formula  system  theory  remark  result
zinc blende ZnO with Co on 8.33% of the cation sites  stress-free, one quasi-random Zn44Co4O48 cell  r2SCAN+rVV10  an electronic state is unsure  effective coordination number of zinc 4.0; average first-shell bond length of Zn 1.965 Å; effective coordination number of cobalt 4.0; average first-shell bond length of Co 1.967 Å; effective coordination number of oxygen 4.0; average first-shell bond length of O 1.965 Å
layered hexagonal (held flat) Zn0.67Mg0.33O with Sn on 4.17% of the cation sites and compensating vacancies on 4.17% of the cation sites  stress-free, one quasi-random Zn28Mg16Sn2O48 cell  r2SCAN+rVV10  -  effective coordination number of zinc 4.5; average first-shell bond length of Zn 2.031 Å; effective coordination number of magnesium 4.6; average first-shell bond length of Mg 2.023 Å; effective coordination number of tin 4.8; average first-shell bond length of Sn 2.012 Å
zinc and hafnium co-doped Al$_{0.67}$Sc$_{0.33}$N, hexagonal BN-like polymorph with planarity enforced, 4.17% and 4.17% of cation sites respectively  stress-free, one quasi-random Al28Sc16Hf2Zn2N48 cell  r2SCAN+rVV10  -  effective coordination number of zinc 4.3; average first-shell bond length of Zn 2.099 Å; effective coordination number of nitrogen 4.5; average first-shell bond length of N 2.026 Å